Computed values

InP [F4̄3m, No. 216], under uniaxial compression along [111], all other stress components relaxed by DFT (r2SCAN) → d(In–P) of the most stretched bond at compressive strain εc = 0% 2.558 Å, d(In–P) of the most stretched bond at compressive strain εc = 0.8% 2.556 Å, d(In–P) of the most stretched bond at compressive strain εc = 2% 2.553 Å, d(In–P) of the most stretched bond at compressive strain εc = 4% 2.549 Å, d(In–P) of the most stretched bond at compressive strain εc = 6% 2.547 Å, d(In–P) of the most stretched bond at compressive strain εc = 8% 2.545 Å